Q: What does M06-HF give for AgGaOS (P21/c)?
A: The computed band gap is 7.26 eV.